Computed values

PdAl2Si2 [P-3m1]; PET-OMAD-S (machine-learned potential); formation energy: -0.1 eV/atom
In3Ga2N3As2 [Imm2, orthorhombic]; PET-OMAD-S (machine-learned potential); formation energy: 0.0 eV/atom
intermetallic La2PtZn [P4/mmm, tetragonal]; BLYP; formation energy: -0.8 eV/atom
LiCuIBr [R3m, rhombohedral]; DFT (r2SCAN) (remark: doubtful: it includes the strain energy of another functional's geometry); formation energy: -1.0 eV/atom
HfSnGeSiS8 [P2, monoclinic]; DFT (PBEsol); formation energy: -0.6 eV/atom
tungsten ruthenium nitride WRu3N4 [P-3m1, trigonal]; DFT (PBE) (remark: doubtful: it includes the strain energy of another functional's geometry); formation energy: 0.4 eV/atom
tungsten tin sulfide WSnS4 [Imma, orthorhombic]; DFT (PBEsol); formation energy: -0.5 eV/atom
nickel telluride NiTe [P6_3/mmc, hexagonal]; revTPSS (remark: doubtful: it includes the strain energy of another functional's geometry); formation energy: -0.1 eV/atom; vs measured: NiTe (hexagonal, P63/mmc): formation enthalpy -35.6 kJ/mol (298 K)
yttrium titanium aluminum oxide Y2TiAlO6 [P4/mmm, tetragonal]; DFT (r2SCAN) (remark: doubtful: it includes the strain energy of another functional's geometry); formation energy: -3.4 eV/atom
thallium aluminum fluoride TlAlF4 [I4/mcm, tetragonal]; DFT-LDA; formation energy: -3.3 eV/atom
intermetallic NiRuCuAl [F-43m, cubic]; MACE-MPA-0 (machine-learned potential); formation energy: -0.2 eV/atom
Hf5SiN8 [I-4, tetragonal]; DFT (r2SCAN) (remark: doubtful: it includes the strain energy of another functional's geometry); formation energy: -1.7 eV/atom
Sc5TiN6 [P-3m1]; DFT (PBEsol); formation energy: -2.1 eV/atom
HfGe3O8 [Immm, orthorhombic]; vdW-DF-cx (remark: doubtful: it includes the strain energy of another functional's geometry); formation energy: -2.1 eV/atom
GaBSF4 [F-43m, cubic]; DFT (PBEsol); formation energy: -1.7 eV/atom
intermetallic Mn3Fe2Ni [Pmm2, orthorhombic]; MACE-MPA-0 (machine-learned potential); formation energy: 0.0 eV/atom